Computed values

formula & space group & method & r2SCAN gap with the coupling [eV] \\
\hline
LiBaBO3 & P2_1/c & r2SCAN + spin-orbit coupling & 5.05 \\
Cs3PdF5 & P4/mbm & r2SCAN + spin-orbit coupling & 2.67 \\
LaMoN3 & P2_1/m & r2SCAN + spin-orbit coupling & 1.65 \\
Rb2BeCl4 & P21/m & r2SCAN + spin-orbit coupling & 6.22 \\
Ti2O(AsO4)2·H2O & C2 & r2SCAN + spin-orbit coupling & 3.64 \\
RbSnSe2S & P-1 & r2SCAN + spin-orbit coupling & 1.22 \\
Mg3BiSb & P2_1/m & r2SCAN + spin-orbit coupling & 0.38 \\
Rb2CeO3 & C2/m & r2SCAN + spin-orbit coupling & 2.41 \\
KLi2Br3 & Immm & r2SCAN + spin-orbit coupling & 5.01 \\
RbAcTa2O7 & P4/mmm & r2SCAN + spin-orbit coupling & 2.78 \\
K3CaZn2F9 & P-3m1 & r2SCAN + spin-orbit coupling & 5.53 \\
Ca4AsTe2Br & P2/m & r2SCAN + spin-orbit coupling & 1.10 \\